SnHfCd$_{2}$O$_{6}$ [P2$_{1}$/c, #14]
functional: SevenNet-0 (machine-learned potential)
energy of formation: -2.0 eV per atom

VRb$_{2}$Cl$_{3}$F [Immm, #71], (100) surface, film thickness 6.3 Å
functional: DFT (r2SCAN)
remark: not the ground state
ionization potential: 2.7 eV

Al$_{3}$Co$_{2}$Mn [P4/mmm, #123]
functional: DFT (r2SCAN)
remark: doubtful
lowest optical phonon at the zone centre (negative if imaginary): 165.7 cm⁻¹

B6C [R-3m], Zn substituting for B (next to 1 C), 1 in 48
functional: DFT (r2SCAN)
density of states within about 0.4 eV of the Fermi level: 0.120 states/eV per atom

Pb$_{7}$S$_{6}$Te [R$\bar{3}$m, #166], substitutional Bi impurity at the Pb site (site 1 of 4), 4.76% Bi substitution
functional: hybrid DFT (HSE06)
theoretical widest gap near the Fermi level: 0.871 eV
theoretical gap between filled and empty levels: 0.000 eV

AgPt$_{5}$Si [P4/mmm, #123], substitutional As impurity at the Si site, substituted fraction x = 1/4
functional: PET-OMat-S (machine-learned potential)
substitution energy: 1.4 eV

AlPS3Se [P1], Cl substituting for S (site 2 of 3), 1 in 18
functional: DFT (r2SCAN)
substitution energy: 0.1 eV

NiMg$_{2}$Br$_{6}$ [C2/m, #12], substitutional Te impurity at the Br site (next to 2 Mg and 1 Ni), substituted fraction x = 1/18
functional: PBEsol+DMFT
largest lasting moment of a d shell in the paramagnet: 1.882 μB
largest instantaneous moment of a d shell: 1.915 μB

NiY$_{2}$Ge$_{2}$ [C2/m, #12]
functional: DFT (PBEsol)
energy of formation: -0.9 eV per atom

Y$_{5}$Si$_{3}$ [I4/mcm, #140], neutral Si vacancy (10-fold site), 32-atom supercell, Y-rich conditions
functional: hybrid DFT (HSE06)
remark: doubtful: it includes the strain energy of another functional's geometry
defect formation energy: 1.4 eV

TeSO4 [Ima2], (100) surface, 9.9 Å film
functional: DFT (r2SCAN)
surface energy: 0.5 J/m²

Pd4Au [Immm]
functional: DFT (r2SCAN)
lattice constant a: 2.802 Å
lattice constant b: 3.926 Å
lattice constant c: 14.03 Å

β-osmium tetraphosphide
functional: HISS
theoretical smallest direct gap: 2.579 eV
measured: band gap 0.6 eV (h, triclinic, powder, 450 to 500 K, thermal gap, twice the resistivity activation energy, resistivity vs temperature)

2H epsilon-gallium monoselenide, substitutional Au impurity at the Se site (site 2 of 2), substituted fraction x = 1/16
functional: DFT-LDA
remark: doubtful
net spin moment of the cell: 0.219 μB
largest spin moment on one atom: 0.030 μB

Pd$_{5}$VAs [P4/mmm, #123], neutral Pd vacancy (12-fold site), 28-site supercell, all Δμ = 0 relative to the elemental phases
functional: DFT (r2SCAN)
defect formation energy: 2.0 eV

potassium trichlorogermanate [P2$_{1}$/m, #11]
functional: hybrid DFT (HSE06)
lattice constant a: 5.718 Å
lattice constant b: 7.051 Å

GaRuMg [Amm2, #38], (100) surface, film thickness 14.7 Å
functional: r2SCAN+SOC
density of states within about 0.2 eV of the Fermi level: 0.410 states/eV per atom

Mo$_{9}$W$_{2}$ [C2/m, #12], (001) surface, film thickness 10.9 Å
functional: DFT-LDA
density of states within about 0.2 eV of the Fermi level: 0.721 states/eV per atom

lanthanum yttriate [Pmn2$_{1}$, #31]
functional: hybrid DFT (HSE06)
density: 6.420 g/cm³
mean distance to the nearest neighbour: 2.303 Å
lattice constant a: 3.440 Å
lattice constant b: 6.134 Å
lattice constant c: 13.52 Å
mean distance from Y to its 7 nearest neighbours: 2.440 Å

Mg2PtAg2Pd [Pm]
functional: MACE-MPA-0 (machine-learned potential)
volume: 17 Å³ per atom

V$_{2}$Pd$_{3}$S$_{8}$ [P$\bar{3}$m1, #164]
functional: r2SCAN+D3(BJ)
theoretical band gap: 1.0 eV

IrNb [Pmma, #51], (100) surface, film thickness 6.8 Å
functional: TM
remark: doubtful: it includes the strain energy of another functional's geometry
surface energy: 2.9 J/m²

Au$_{3}$Pd$_{3}$Mg [P6$_{3}$/m, #176]
functional: PET-OMat-S (machine-learned potential)
volume: 17 Å³ per atom

Pt2Pd7 [P-62m], neutral Pt-on-Pd antisite (11-fold site), 27-atom cell, Pd-rich
functional: hybrid DFT (HSE06)
remark: doubtful: it includes the strain energy of another functional's geometry
defect formation energy: -0.2 eV